Simulation summary

An In atom (bonded to 5 O; 2.58 Å from the defect) at interstitial H (charge +1; as a hydroxyl; nearest metals In at 2.6 Å, In at 2.6 Å, In at 2.7 Å, In at 2.7 Å and In at 2.8 Å) in amorphous indium gallium zinc oxide with an atomic ratio of In:Ga:Zn = 5:1:3 was studied in LAK on r²SCAN geometries (remark: such values missed their lab check, which had only other elements; a learned potential made the glass), where its quadrupole coupling C_Q of ¹¹⁵In equals 154 MHz.
Within r2SCAN meta-GGA, an In atom (bonded to 4 O; to 5 O without the defect; 2.24 Å from the defect) at an O vacancy (charge 0; the missing O was bonded to 3 In and 1 Zn; nearest metals In at 1.2 Å, In at 2.2 Å, In at 2.4 Å, Zn at 2.6 Å and In at 3.6 Å) in amorphous In-Zn mixed oxide with a molar In-to-Zn ratio of 2:1 (remark: such values missed their lab check, which had only other elements; a learned potential made the glass; it may ionize in a larger cell) is found to have a quadrupole coupling C_Q of ¹¹⁵In of -186 MHz and a field-gradient asymmetry η of 0.40.
An In atom (bonded to 5 O; 2.81 Å from the defect) at interstitial H (charge +1; as a hydroxyl; nearest metals Zn at 2.6 Å, Ga at 2.8 Å, In at 2.8 Å, In at 2.8 Å and Ga at 2.9 Å) in amorphous indium gallium zinc oxide with an atomic ratio of In:Ga:Zn = 2:1:3 was studied in HSE06 on r²SCAN geometries (remark: such values missed their lab check, which had only other elements; a learned potential made the glass; includes a lasting rearrangement of the glass), where its quadrupole coupling C_Q of ¹¹⁵In equals 214 MHz.
An In atom (bonded to 5 O; 3.64 Å from the defect) at an O vacancy (charge +2; the missing O was bonded to 2 In and 1 Ga; nearest metals Ga at 2.1 Å, In at 2.3 Å, In at 2.4 Å, In at 3.4 Å and In at 3.6 Å) in amorphous In-Ga mixed oxide with a molar In-to-Ga ratio of 2:1 was studied in r2SCAN meta-GGA (remark: such values missed their lab check, which had only other elements; a learned potential made the glass), where its quadrupole coupling C_Q of ¹¹⁵In equals -271 MHz and its field-gradient asymmetry η equals 0.79.
Within r2SCAN meta-GGA, an In atom (bonded to 5 O; to 6 O without the defect; 2.33 Å from the defect) at an O vacancy (charge +2; the missing O was bonded to 3 In and 1 Ga; nearest metals In at 2.2 Å, Ga at 2.2 Å, In at 2.3 Å, In at 2.5 Å and In at 3.3 Å) in amorphous In-Ga mixed oxide with a molar In-to-Ga ratio of 3:1 (remark: such values missed their lab check, which had only other elements; a learned potential made the glass; the structure isn't a minimum in HSE06; the sign means little, as η is near 1) is found to have a quadrupole coupling C_Q of ¹¹⁵In of -177 MHz and a field-gradient asymmetry η of 0.97.
Within r2SCAN meta-GGA, an In atom (bonded to 4 O; to 5 O without the defect; 1.59 Å from the defect) at an O vacancy with one H 3.8 Å away (charge -1; as H on metal; the missing O was bonded to 1 In, 1 Ga and 2 Zn; the metals nearest to the vacant site are Zn at 1.6 Å, In at 1.6 Å, Zn at 2.1 Å, Zn at 2.4 Å and Ga at 2.9 Å) in amorphous indium gallium zinc oxide with an atomic ratio of In:Ga:Zn = 1:1:4 (remark: such values missed their lab check, which had only other elements; a learned potential made the glass; it may ionize in a larger cell; metals trap two of the electrons, and in HSE06 such forms are almost never as stable as charge +1; the sign means little, as η is near 1) is found to have a quadrupole coupling C_Q of ¹¹⁵In of -206 MHz and a field-gradient asymmetry η of 0.98.
Within LAK on r²SCAN geometries, an In atom (bonded to 5 O; 3.93 Å from the defect) at an O vacancy (charge 0; the missing O was bonded to 3 In and 1 Ga; nearest metals Ga at 1.6 Å, In at 2.0 Å, In at 2.6 Å, In at 2.6 Å and In at 3.6 Å) in amorphous indium gallium zinc oxide with an atomic ratio of In:Ga:Zn = 3:2:1 (remark: such values missed their lab check, which had only other elements; a learned potential made the glass) is found to have a quadrupole coupling C_Q of ¹¹⁵In of -273 MHz.
An In atom (bonded to 5 O at 2.06 to 2.31 Å) in amorphous In-Zn mixed oxide with a molar In-to-Zn ratio of 1:1 (defect-free, quenched sample 5) was studied in r2SCAN meta-GGA (remark: such values missed their lab check, which had only other elements; a learned potential made the glass; the sign means little, as η is near 1), where its quadrupole coupling C_Q of ¹¹⁵In equals 143 MHz and its field-gradient asymmetry η equals 0.94.
An In atom (bonded to 6 O at 2.11 to 2.32 Å) in amorphous indium gallium zinc oxide with an atomic ratio of In:Ga:Zn = 1:3:6 (defect-free, quenched sample 6) was studied in r2SCAN meta-GGA (remark: such values missed their lab check, which had only other elements; a learned potential made the glass; the sign means little, as η is near 1), where its quadrupole coupling C_Q of ¹¹⁵In equals -161 MHz and its field-gradient asymmetry η equals 0.96.
Within r2SCAN meta-GGA, an In atom (bonded to 5 O; 2.32 Å from the defect) at an O vacancy holding two H (charge +2; as one H on metal and a hydroxyl; the missing O was bonded to 3 In; nearest metals In at 2.0 Å, In at 2.1 Å, In at 2.3 Å, Zn at 3.4 Å and In at 3.6 Å) in amorphous In-Zn mixed oxide with a molar In-to-Zn ratio of 5:1 (remark: such values missed their lab check, which had only other elements; a learned potential made the glass) is found to have a quadrupole coupling C_Q of ¹¹⁵In of 386 MHz and a field-gradient asymmetry η of 0.54.
An In atom (bonded to 5 O; 2.91 Å from the defect) at an O vacancy (charge +2; the missing O was bonded to 3 Ga; nearest metals Ga at 1.6 Å, Ga at 2.0 Å, Ga at 2.1 Å, In at 2.9 Å and Ga at 3.6 Å) in amorphous In-Ga mixed oxide with a molar In-to-Ga ratio of 1:5 was studied in r2SCAN meta-GGA (remark: such values missed their lab check, which had only other elements; a learned potential made the glass), where its quadrupole coupling C_Q of ¹¹⁵In equals 252 MHz and its field-gradient asymmetry η equals 0.41.
Within LAK on r²SCAN geometries, an In atom (bonded to 6 O; 2.45 Å from the defect) at interstitial H (charge +1; as a hydroxyl; nearest metals In at 2.5 Å, In at 2.5 Å, Ga at 2.5 Å, Ga at 2.5 Å and In at 2.9 Å) in amorphous indium gallium zinc oxide with an atomic ratio of In:Ga:Zn = 2:1:1 (remark: such values missed their lab check, which had only other elements; a learned potential made the glass) is found to have a quadrupole coupling C_Q of ¹¹⁵In of -117 MHz.
An In atom (bonded to 6 O at 2.15 to 2.27 Å) in amorphous indium gallium zinc oxide with an atomic ratio of In:Ga:Zn = 2:3:1 (defect-free, quenched sample 5) was studied in HSE06 on r²SCAN geometries (remark: such values missed their lab check, which had only other elements; a learned potential made the glass), where its quadrupole coupling C_Q of ¹¹⁵In equals -143 MHz.
Within r2SCAN meta-GGA, an In atom (bonded to 4 O and 1 H; to 5 O without the defect; 1.92 Å from the defect) at interstitial H (charge -1; as H on metal; nearest metals Ga at 1.8 Å, In at 1.9 Å, Ga at 2.8 Å, Ga at 3.0 Å and Zn at 3.2 Å) in amorphous indium gallium zinc oxide with an atomic ratio of In:Ga:Zn = 1:4:1 (remark: such values missed their lab check, which had only other elements; a learned potential made the glass; usually not the lowest form at this charge) is found to have a quadrupole coupling C_Q of ¹¹⁵In of 157 MHz and a field-gradient asymmetry η of 0.43.
An In atom (bonded to 6 O; 3.07 Å from the defect) at an O vacancy holding one H (charge -1; as H on metal; the missing O was bonded to 3 In; nearest metals In at 1.4 Å, In at 2.2 Å, In at 2.6 Å, In at 3.6 Å and Ga at 3.8 Å) in amorphous indium gallium zinc oxide with an atomic ratio of In:Ga:Zn = 4:1:1 was studied in LAK on r²SCAN geometries (remark: such values missed their lab check, which had only other elements; a learned potential made the glass; metals trap two of the electrons, and in HSE06 such forms are almost never as stable as charge +1; includes a lasting rearrangement of the glass), where its quadrupole coupling C_Q of ¹¹⁵In equals 233 MHz.
Within r2SCAN meta-GGA, an In atom (bonded to 6 O at 2.07 to 2.40 Å) in amorphous In-Ga-Zn oxide (In:Ga:Zn = 2:1:2) (defect-free, quenched sample 7) (remark: such values missed their lab check, which had only other elements; a learned potential made the glass) is found to have a quadrupole coupling C_Q of ¹¹⁵In of 305 MHz and a field-gradient asymmetry η of 0.69.
An In atom (bonded to 5 O; 3.35 Å from the defect) at an O vacancy with one H 2.4 Å away (charge -1; as H on metal; the missing O was bonded to 1 In and 2 Zn; the metals nearest to the vacant site are Zn at 1.5 Å, Zn at 1.6 Å, In at 2.4 Å, Zn at 2.8 Å and Zn at 2.9 Å) in amorphous indium gallium zinc oxide with an atomic ratio of In:Ga:Zn = 5:1:6 was studied in r2SCAN meta-GGA (remark: such values missed their lab check, which had only other elements; a learned potential made the glass; it may ionize in a larger cell; metals trap two of the electrons, and in HSE06 such forms are almost never as stable as charge +1), where its quadrupole coupling C_Q of ¹¹⁵In equals -95 MHz and its field-gradient asymmetry η equals 0.17.
Within LAK on r²SCAN geometries, an In atom (bonded to 5 O; 2.80 Å from the defect) at an O vacancy with one H 2.7 Å away (charge -1; as H on metal; the missing O was bonded to 1 In and 2 Zn; the metals nearest to the vacant site are Zn at 1.2 Å, Zn at 1.8 Å, In at 2.3 Å, Ga at 2.9 Å and Ga at 2.9 Å) in amorphous InGaZnO4 (remark: such values missed their lab check, which had only other elements; a learned potential made the glass; metals trap two of the electrons, and in HSE06 such forms are almost never as stable as charge +1) is found to have a quadrupole coupling C_Q of ¹¹⁵In of 236 MHz.
Within HSE06 on r²SCAN geometries, an In atom (bonded to 5 O; 2.97 Å from the defect) at an O vacancy holding two H (charge +2; as one H on metal and a hydroxyl; the missing O was bonded to 2 In and 1 Ga; nearest metals Ga at 1.9 Å, In at 2.3 Å, In at 2.4 Å, In at 3.4 Å and Ga at 3.5 Å) in amorphous In-Ga mixed oxide with a molar In-to-Ga ratio of 1:2 (remark: such values missed their lab check, which had only other elements; a learned potential made the glass; includes a lasting rearrangement of the glass) is found to have a quadrupole coupling C_Q of ¹¹⁵In of 303 MHz.
An In atom (bonded to 5 O at 2.05 to 2.28 Å) (the higher in coupling of 2 such) in amorphous In2O3 (defect-free, quenched sample 5) was studied in r2SCAN meta-GGA (remark: such values missed their lab check, which had only other elements; a learned potential made the glass), where its quadrupole coupling C_Q of ¹¹⁵In equals 148 MHz and its field-gradient asymmetry η equals 0.30.
An In atom (bonded to 5 O; 3.92 Å from the defect) at an O vacancy holding two H (charge +2; as one H on metal and a hydroxyl; the missing O was bonded to 4 In; nearest metals In at 2.1 Å, In at 2.3 Å, In at 2.3 Å, In at 2.6 Å and Ga at 3.5 Å) in amorphous indium gallium zinc oxide with an atomic ratio of In:Ga:Zn = 3:1:2 was studied in LAK on r²SCAN geometries (remark: such values missed their lab check, which had only other elements; a learned potential made the glass), where its quadrupole coupling C_Q of ¹¹⁵In equals -190 MHz.
An In atom (bonded to 5 O; 3.86 Å from the defect) at an O vacancy holding one H (charge -1; as H on metal; the missing O was bonded to 2 Ga and 1 Zn; nearest metals Ga at 1.6 Å, Zn at 1.7 Å, Ga at 1.9 Å, Ga at 2.9 Å and Zn at 3.4 Å) in amorphous indium gallium zinc oxide with an atomic ratio of In:Ga:Zn = 1:3:2 was studied in HSE06 on r²SCAN geometries (remark: such values missed their lab check, which had only other elements; a learned potential made the glass; it may ionize in a larger cell; metals trap two of the electrons, and in HSE06 such forms are almost never as stable as charge +1), where its quadrupole coupling C_Q of ¹¹⁵In equals 285 MHz.
An In atom (bonded to 5 O; 2.72 Å from the defect) at an O vacancy holding two H (charge +2; as one H on metal and a hydroxyl; the missing O was bonded to 2 In and 1 Ga; nearest metals Ga at 1.8 Å, In at 2.0 Å, In at 2.3 Å, In at 3.2 Å and In at 3.5 Å) in amorphous In-Ga-Zn oxide (In:Ga:Zn = 10:1:1) was studied in LAK on r²SCAN geometries (remark: such values missed their lab check, which had only other elements; a learned potential made the glass), where its quadrupole coupling C_Q of ¹¹⁵In equals 230 MHz.
Within LAK on r²SCAN geometries, an In atom (bonded to 5 O; 3.53 Å from the defect) at an O vacancy holding one H (charge +1; as H on metal; the missing O was bonded to 1 In and 2 Ga; nearest metals Ga at 1.6 Å, In at 2.1 Å, Ga at 2.1 Å, In at 3.5 Å and Ga at 3.7 Å) in amorphous In-Ga mixed oxide with a molar In-to-Ga ratio of 1:1 (remark: such values missed their lab check, which had only other elements; a learned potential made the glass) is found to have a quadrupole coupling C_Q of ¹¹⁵In of -262 MHz.